Formula & Symmetry & Case & Theory & Remark & Result \\
\hline
Ir$_2$Sc$_3$Si$_3$ & Cmcm & - & r2SCAN & - & formation energy -1.11 eV/atom \\
CoLiH$_3$ (100) & Pm$\bar{3}$m & - & r2SCAN & - & adsorption energy of H by r2SCAN 0.08 eV \\
Zr3C2Po & P63/mmc & - & r2SCAN & - & formation energy -0.87 eV/atom \\
CaPd9Hg2 & I4/mmm & (116) surface & r2SCAN & - & surface energy 1.16 J/m2 \\
Bi$_4$SnIn$_4$ (101) & I4/m & - & r2SCAN+rVV10 & perhaps lowered by a distortion & surface energy 0.35 J/m2 \\
Ir2Si & Pnma & neutral Ir vacancy, Ir-rich & r2SCAN & - & formation energy 0.90 eV \\
Ge2Te3 & P-31m & - & r2SCAN+rVV10 & - & density 5.92 g/cm³; energy above competing phases 19 meV/atom; cohesive energy 3.14 eV/atom; states at Fermi level 0.39 per eV per atom \\
Ca3GeSe3S & P21 & - & r2SCAN+rVV10 & - & energy above competing phases 29 meV/atom \\
Zr6Al2N & Fm-3m & - & r2SCAN & the magnetic order is undecided & largest atomic moment 0.05 μB; magnetisation 0.06 T; size of the spin polarisation at Fermi level 49 % \\
NaFe16Ge7O32 & R3m & - & r2SCAN+U & - & calculated band gap 0.87 eV \\
Sn$_{11}$RhBiGe$_3$O$_{32}$ & Fmm2 & - & HSE06 & - & formation energy -1.54 eV/atom \\
SrZr4N6 & P2/m & (001) surface & r2SCAN & - & surface energy 0.83 J/m2 \\